compound; space group; case; method; remark; result
ZB gallium monoarsenide; -; H at an interstitial site (Hᵢ), charge +1, atom: Ga with 1 H at 1.87 Å and 3 As at 2.40 Å, 1.9 Å from the defect; r2SCAN ΔSCF; "such values missed their lab check, which had only other elements; one k-point can split like atoms by about 0.3 eV"; "core-level Ga 2p binding-energy shift (relative to the perfect crystal) 0.76 eV; initial-state part of the Ga 2p shift (relative to the perfect crystal) 0.78 eV; final-state (screening) part of the Ga 2p shift (relative to the perfect crystal) -0.02 eV"
Au (gold); Fm3̄m; Au-site Ru at the (111) ISF; DFT (r2SCAN); -; "magnetic moment of Ru (on the site nearest the fault plane) 1.85 μB; magnetic moment of Ru (far from the fault) 1.83 μB"
dissociation of adsorbed HF into adsorbed F and H on Mo(110) with 11.6 preadsorbed C atoms per nm²; -; in-plane cell area 1.12 nm²; RPBE//rev-vdW-DF2; "the layer has a lower arrangement that the search missed; the surface itself rearranges; counts from the reactant's rearranged layer; the search may have missed a lower arrangement of the layer; may include a further rebuilding of the surface"; energy of the transition state less that on the clean surface, both relative to the gas 0.15 eV
gas-phase ion-pair formation e⁻ + BH2(NHtBu) → BH(NHtBu)⁺ + H⁻ + e⁻; -; -; B2GP-PLYP-D3(BJ)//ωB97X-D3(BJ); not checked against measurements; thermochemical threshold energy at 0 K 10.07 eV
the reaction Ir(EtCp)(cod)* + O* → Ir(cyclo[C(CHCH3)CHCHCHCH])(cod)* + OH* on Ir(111) precovered with 5.0 O per nm²; -; 1.61 nm² cell, cod: 1,5-cyclooctadiene; rev-vdW-DF2; -; "C-H distance in the transition state (breaking bond) 1.40 Å; H-O distance in the transition state (forming bond) 1.18 Å; magnitude of the transition state's imaginary frequency (rigid slab) 1094 cm-1; net Bader charge on the adsorbate in the transition state 0.01 e; zero-point correction to the forward barrier -0.22 eV"
reaction Ru(chd)(CO)3* → Ru(cyclo[CH2CHCHCHCHCH])(CO)3* + H* on Ru(10-15); -; chd: 1,3-cyclohexadiene; harmonic transition-state theory on rev-vdW-DF2; "this method missed its lab check on barriers; the barrier may be far too high, as the path may not begin at the reactant's lowest pose; it probably has a faster way to split"; "log10 of the forward rate constant in s⁻¹ (200 °C) 6.8; log10 of the forward rate constant in s⁻¹ (300 °C) 8.0; log10 of the forward rate constant in s⁻¹ (400 °C) 8.9; log10 of the backward rate constant in s⁻¹ (300 °C, per site at unit coverages) -5.6; log10 of the reaction probability per collision from the gas (300 °C) 0.0"
the reaction NH3* + Cl* → NH2* + HCl* on Ni/Si-terminated NiSi(111); -; -; rev-vdW-DF2; -; "N-H distance in the transition state (breaking bond) 2.75 Å; H-Cl distance in the transition state (forming bond) 1.30 Å; magnitude of the transition state's imaginary frequency (rigid slab) 207 cm-1; net Bader charge on the adsorbate in the transition state -0.77 e; zero-point correction to the forward barrier -0.19 eV"
gas-phase dissociation Si(O)Me⁻ → SiMe⁻ + O; -; -; ωB97M-V//ωB97X-D3(BJ); not checked against measurements; dissociation energy at 0 K 7.30 eV
Si₀.₅Ge₀.₅(001)-(2×1) with H background coverage around the reaction site, fully strained to Si (−2.0%); -; "reaction Si2H6(g) → SiH3* + SiH3* (dissociative adsorption; SiH3 goes to the Si atom and SiH3 to the Ge atom) at the two atoms of one dimer (bare Si and bare Ge), A = 2.36 nm² per surface cell"; HSE06-D3(BJ)//r2SCAN+rVV10 with a ωB97M-V cluster correction; "r2SCAN+rVV10 missed its lab check on barriers; one random arrangement of the alloy"; "activation barrier (from the adsorbed state) 1.02 eV; transition-state energy (relative to the separated reactants) 0.34 eV; reverse barrier 2.85 eV; overall barrier (largest rise from any state to a later one) 1.02 eV"
wurtzite GaN with Lu on 4.17% of the cation sites; -; stress-free, one quasi-random Ga46Lu2N48 cell, single domain; hybrid DFT (HSE06); not checked against measurements; "piezoelectric constant e33 0.86 C/m²; piezoelectric constant e31 -0.43 C/m²; piezoelectric constant e15 -0.30 C/m²; piezoelectric constant e31,f of a clamped film -0.67 C/m²"
V_O–S complex near the a-Al₂O₃/a-In₃GaZn₂O₈ interface; -; distance from interface 1 into the amorphous Al₂O₃: 0.4 Å; DFT (r2SCAN); "one site in one model; shallow levels aren't counted; the passivant doesn't stay bonded at the defect; its depth differs with its charge"; "stable charge with the Fermi level at the VBM of amorphous In3GaZn2O8 4 e; stable charge with the Fermi level at the CBM of amorphous In3GaZn2O8 0.00 e"
gas-phase reaction Mn(iPr-amd)2 + NH3 → Mn(NH2)(iPr-amd) + HiPr-amd; -; iPr-amd: N,N'-diisopropylacetamidinato; PBE0-D3(BJ); "not checked against measurements; the saddle lies below the separated products; the reactants first form a complex; the barrier from the reactants' complex may be much higher"; "activation enthalpy at 298 K (one step, from separated reactants) -20.5 kJ/mol; activation entropy at 298 K and 1 bar (one step, from separated reactants) -172 J/(mol K)"
a single Cu adatom on bare Si(100), with buckled dimers (p(2×2)); -; unreacted with the surface; r2SCAN+rVV10; this method missed its lab check; binding energy against the free atom (positive if bound) 3.43 eV
isolated system of one neutral copper atom and one neutral technetium atom; -; lowest-energy state found, with respect to the isolated atoms; scalar-relativistic r2SCAN; not checked against measurements; "interaction energy (0.3 Å apart) 7969.8 eV; interaction energy (0.35 Å apart) 5358.4 eV; interaction energy (0.4 Å apart) 3711.0 eV; interaction energy (0.45 Å apart) 2646.9 eV; interaction energy (0.5 Å apart) 1945.3 eV; interaction energy (0.6 Å apart) 1036.3 eV"
gaseous S(O)H⁺; -; singlet, cation of: hydridooxosulfur; ωB97X-D3(BJ); -; "S-O distance 1.429 Å; S-H distance 1.385 Å; H-S-O angle 104 degrees"
reaction [Ni(H₂O)₆]²⁺ + C₂O₄²⁻ ⇌ [Ni(C₂O₄)(H₂O)₄] + 2 H₂O in aqueous solution; -; ligand, in any protonation state: oxalate; PBE0-D3(BJ)/SMD//B3LYP-D4 with 12 explicit outer waters; "the same calculation in ωB97M-V/SMD missed its lab check; the method's mean absolute error on like measurements is 2.2 log units"; log10 of the binding constant at 25 °C 9.4